First-principles data

r²SCAN+rVV10 gives Mg_3 cluster on α-cristobalite SiO2(101) with 4.9 single silanols per nm² (unreacted with the surface) (remark: this method missed its lab check; may include a change of the surface itself) an energy change on going from the flat-lying to the heaped or upright form of 0.10 eV.